DFT results

InGaSb2 in C2/m, #12 by PBE (remark: without LO-TO splitting) → top zone-centre optical mode 131 1/cm
Ga3P2N in Cc, #9 by GLLB-SC → calculated minimum vertical band gap 1.973 eV
AlGa2PAs2 in P3m1, #156, -2.4% strain applied along the [0001] axis by PBE → average strain perpendicular to the loading direction 0.466 %
rutile-type silica, +2.4% strain applied along the [110] axis by MACE-MPA-0 (machine-learned potential) → E_strain 6.936 meV per atom, longitudinal stress in uniaxial tension (+) or compression (−) 10.97 GPa